{"formula": "gaseous SiCl2Br2", "case": "name: dibromodichlorosilane", "xc": "ωB97M-V//ωB97X-D3(BJ)", "Br(4p) character of the attached electron's orbital at the anion's equilibrium geometry [%]": 40, "Si(3s) character of the attached electron's orbital at the anion's equilibrium geometry [%]": 29, "Si(3p) character of the attached electron's orbital at the anion's equilibrium geometry [%]": 17, "Cl(3p) character of the attached electron's orbital at the anion's equilibrium geometry [%]": 8, "RMS orbital radius of the additional electron in the relaxed negative ion [Å]": 2.3}
{"formula": "gaseous SiFBr3", "case": "name: tribromofluorosilane", "xc": "ωB97M-V//ωB97X-D3(BJ)", "Br(4p) character of the attached electron's orbital at the anion's equilibrium geometry [%]": 46, "Si(3s) character of the attached electron's orbital at the anion's equilibrium geometry [%]": 30, "Si(3p) character of the attached electron's orbital at the anion's equilibrium geometry [%]": 17, "share of the attached electron's orbital in the relaxed anion not accounted for by the isolated atoms' occupied shells [%]": 4, "RMS orbital radius of the additional electron in the relaxed negative ion [Å]": 2.3}
{"formula": "gaseous GeFBr3", "case": "name: tribromofluorogermane", "xc": "ωB97M-V//ωB97X-D3(BJ)", "Br(4p) character of the attached electron's orbital at the anion's equilibrium geometry [%]": 57, "Ge(4s) character of the attached electron's orbital at the anion's equilibrium geometry [%]": 30, "Ge(4p) character of the attached electron's orbital at the anion's equilibrium geometry [%]": 8, "RMS orbital radius of the additional electron in the relaxed negative ion [Å]": 2.5}
{"formula": "gaseous PtBr4", "case": "name: platinum tetrabromide", "xc": "ωB97M-V//ωB97X-D3(BJ)", "Br(4p) character of the attached electron's orbital at the anion's equilibrium geometry [%]": 60, "Pt(5d) character of the attached electron's orbital at the anion's equilibrium geometry [%]": 40, "RMS orbital radius of the additional electron in the relaxed negative ion [Å]": 2.3}